{"formula": "lead oxide (PbO)", "sg": "P2_12_12_1", "case": "(001)-oriented surface, d_slab = 13.0 Å", "xc": "PBEsol", "ionization energy [eV]": 4.64}